Simulation summary

G0W0@ωB97X-D3(BJ)//ωB97X-D3(BJ) gives gaseous BF (name: boron monofluoride) an electron binding energy of occupied level 1, numbered downward from the highest with degenerate levels taken together of 11.1 eV and an electron binding energy of occupied level 2, numbered downward from the highest with degenerate levels taken together of 18.6 eV.

G0W0@ωB97X-D3(BJ)//ωB97X-D3(BJ) gives gaseous GeO(OH)2 (name: dihydroxooxogermanium) an electron binding energy of occupied level 1, numbered downward from the highest with degenerate levels taken together of 11.0 eV, an electron binding energy of occupied level 2, numbered downward from the highest with degenerate levels taken together of 12.7 eV, an electron binding energy of occupied level 3, numbered downward from the highest with degenerate levels taken together of 13.2 eV, an electron binding energy of occupied level 4, numbered downward from the highest with degenerate levels taken together of 14.3 eV, an electron binding energy of occupied level 5, numbered downward from the highest with degenerate levels taken together of 14.7 eV and an electron binding energy of occupied level 6, numbered downward from the highest with degenerate levels taken together of 15.9 eV.